cubic CsKTe [F-43m, cubic]; r²SCAN; cell volume per atom: 54 A^3/atom
orthorhombic BaGeO₃ [Cmcm, orthorhombic]; HSE06; cell volume per atom: 17 A^3/atom
monoclinic Be₂MnI₆ [C2/m, monoclinic]; r²SCAN+U+rVV10; cell volume per atom: 32 A^3/atom
monoclinic SnS₂O₇ [C2, monoclinic]; PBE; cell volume per atom: 18 A^3/atom
trigonal MnCr₂O₈ [P-3, trigonal]; r²SCAN+rVV10; cell volume per atom: 13 A^3/atom
Ag6V2F9 [P3]; r²SCAN+rVV10; cell volume per atom: 14 A^3/atom
orthorhombic IOF₃ [P2₁2₁2₁, orthorhombic]; r²SCAN+rVV10; cell volume per atom: 15 A^3/atom
tetragonal CsHgPO₄ [I-4, tetragonal]; PBE; cell volume per atom: 20 A^3/atom
hexagonal FeTa₄S₈ [P6₃/mmc, hexagonal]; r²SCAN; cell volume per atom: 18 A^3/atom
monoclinic PSI₃ [P2₁/m, monoclinic]; r²SCAN+D4; cell volume per atom: 38 A^3/atom
rhombohedral Zr₄Ni₅Sn₄ [R3m, rhombohedral]; PBE; cell volume per atom: 18 A^3/atom
Na3AuV2O4 [P-3m1]; PBE; cell volume per atom: 12 A^3/atom